Compound	Space group	Case	Theory	Result
BiI3	P-31m	-	r2SCAN+rVV10	electron effective mass 0.54 m_e
Na2PdCl5	Cmcm	-	r2SCAN+rVV10	volume 25 Å3/atom
RbNaLiSb	R3m	-	r2SCAN+SOC	valence-band spin splitting 0.00 meV; spin-orbit-induced spin splitting in the conduction band 0.00 meV; k-linear conduction-band spin-splitting coefficient 0.08 eV Å
C₅H₅ClCuN₃O₂	P2₁/c	-	HSE06	calculated band gap 1.9 eV
Ti2Mn3Co	R-3m	-	r2SCAN	L* value 79; CIELAB a* 1; CIELAB b* 3; C* value in CIELAB color space 3
Cu2 Ir1	P-3m1	-	r2SCAN	unscreened Drude plasma energy 6.74 eV; unscreened plasma energy (minimum over polarisation directions) 6.13 eV; lowest plasmon frequency 20.20 eV; Q_LSP (−ε′/ε″) at 633 nm 0.48; opaque-surface solar absorptance α_sol 31 %; fraction of daylight transmitted by a 10-nm-thick film 19 %
magnesium orthostannate	Pbam	-	r2SCAN	r²SCAN energy gap without spin-orbit interaction 3.74 eV
LaNiAgSn2	P4/nmm	-	r2SCAN	imaginary part of the interband dielectric function at 0.5 eV 41; imaginary part of the interband dielectric function at 0.75 eV 30; imaginary part of the interband dielectric function at 1 eV 23; imaginary part of the interband dielectric function at 1.25 eV 16; imaginary part of the interband dielectric function at 1.5 eV 16; imaginary part of the interband dielectric function at 2 eV 15
Cl9 K2 Ti3	P-1	-	r2SCAN+U+rVV10	shortest Ti–Cl distance 2.36 Å; shortest K–Cl distance 3.00 Å
O6 Ru1 Sr2 Zn1	P2₁/c	-	r2SCAN	Fermi-level DOS projected onto Sr 4d orbitals (per eV per Sr atom) 0.072; Fermi-level DOS projected onto Zn 3d orbitals (per eV per Zn atom) 0.024; Fermi-level DOS projected onto Ru 4d orbitals (per eV per Ru atom) 1.75; Fermi-level DOS projected onto O 2p orbitals (per eV per O atom) 0.44
Ga3 Pt12 Sb1	P4/mmm	121Sb nuclear gamma resonance (NGR) spectrum	r2SCAN	Sb Mössbauer isomer shift with respect to InSb 0.32 mm/s; e²qQ for Sb -2.16 mm/s; electric field gradient V_zz at Sb 4.92 ×10²¹ V/m²; Sb-site field-gradient asymmetry parameter 0.00
full-Heusler Ru₂VGe	-	-	r2SCAN+SOC	spin-only magnetisation 0.22 T